crystal, case, theory, remark, length of the hop over the barrier [Å], largest net move of an atom of the glass in the hop over the barrier [Å], barrier of that single hop from its shallower side (at coarser settings) [eV], barrier of that single hop from its deeper side (at coarser settings) [eV]
a-LaAlO3, "one He atom, at one cell's bottleneck, in a ring of 1 Al, 3 La and 4 O atoms, centred 1.21 Å from the nearest atom of the undisturbed glass, closest contact He to O 2.15 Å", r²SCAN+rVV10, "a learned potential made the glass; bonds of the glass change; the top is approximate, as no saddle converged", 4.7, 0.9, 0.51, 1.04
a-HfAl2O5, "one Ar atom, at one cell's bottleneck, in a ring of 4 Al, 1 Hf and 5 O atoms, centred 1.89 Å from the nearest atom of the undisturbed glass, closest contact Ar to Al 2.35 Å", r²SCAN+rVV10, "a learned potential made the glass; bonds of the glass change; one of the path's saddles is unconfirmed, so the barrier may be too low", 3.5, 0.8, 0.58, 2.83
hydrogenated amorphous SiCN with 21 atomic percent hydrogen (simulated as Si46N32C26H28), "one H2O molecule, at one cell's bottleneck, in a ring of 8 Si, 4 C and 4 N atoms, centred 1.68 Å from the nearest atom of the undisturbed glass, closest contact H to N 1.52 Å", r²SCAN+rVV10, "the glass is a bond-switching model; for the intact gas, which may also react with the glass", 4.6, 0.3, 0.64, 1.19
borophosphosilicate glass with a 3:2:14 molar ratio of boron to phosphorus to silicon (model composition Si28B6P4O75), "one NO molecule, at one cell's bottleneck, in a ring of 7 Si, 1 B, 1 P and 9 O atoms, centred 2.21 Å from the nearest atom of the undisturbed glass, closest contact N to B 2.52 Å", r²SCAN+rVV10, the glass is a bond-switching model; the search can miss sites where the gas takes an electron or reacts, 3.1, 0.4, 0.01, 0.67